DFT results

Ge2La2Ni (C2/m, no. 12) / r2SCAN meta-GGA / permittivity at 633 nm (ε1): 4.7 / permittivity at 633 nm (ε2): 15
Al2Cu8Ge (C2/m, no. 12) / r2SCAN meta-GGA / permittivity at 633 nm (ε1): -11 / permittivity at 633 nm (ε2): 12
B6Er2Re (Pbam, no. 55) / r2SCAN meta-GGA / permittivity at 633 nm (ε1): 10 / permittivity at 633 nm (ε2): 12
La2MgPt2 (P4/mbm) / r2SCAN meta-GGA / permittivity at 633 nm (ε1): -5.4 / permittivity at 633 nm (ε2): 12
BNi4Si (Pnma, no. 62) / r2SCAN meta-GGA / permittivity at 633 nm (ε1): 1.9 / permittivity at 633 nm (ε2): 18
LaPdZn4 (Pmma, no. 51) / r2SCAN meta-GGA / permittivity at 633 nm (ε1): -7.4 / permittivity at 633 nm (ε2): 21
AsAuCu2S4 (I-42m, no. 121) / r2SCAN meta-GGA / permittivity at 633 nm (ε1): 8.3 / permittivity at 633 nm (ε2): 4.6
GaPd9Zr2 (P4/mmm, no. 123) / r2SCAN meta-GGA / permittivity at 633 nm (ε1): 14 / permittivity at 633 nm (ε2): 41
Ca2Au4InAl3 (P-4m2) / r2SCAN meta-GGA / permittivity at 633 nm (ε1): -11 / permittivity at 633 nm (ε2): 16
Bi2CaHf (R3m, no. 160) / r2SCAN+rVV10 / permittivity at 633 nm (ε1): 6.2 / permittivity at 633 nm (ε2): 9.0
CaGeZn (P63/mmc, no. 194) / r2SCAN meta-GGA / permittivity at 633 nm (ε1): 19 / permittivity at 633 nm (ε2): 18
BCoMn (Fmmm, no. 69) / r2SCAN meta-GGA / permittivity at 633 nm (ε1): 4.6 / permittivity at 633 nm (ε2): 23
Eu3InP3 (Pnma, no. 62) / r2SCAN+rVV10 / permittivity at 633 nm (ε1): 9.7 / permittivity at 633 nm (ε2): 3.3
Ca12Cu6Ga (Im-3, no. 204) / r2SCAN meta-GGA / permittivity at 633 nm (ε1): -7.2 / permittivity at 633 nm (ε2): 12
CoNi3Si2 (Ibam, no. 72) / r2SCAN meta-GGA / permittivity at 633 nm (ε1): 1.9 / permittivity at 633 nm (ε2): 24
orthorhombic CoMnSi (Pnma, no. 62) / r2SCAN meta-GGA / permittivity at 633 nm (ε1): 5.6 / permittivity at 633 nm (ε2): 25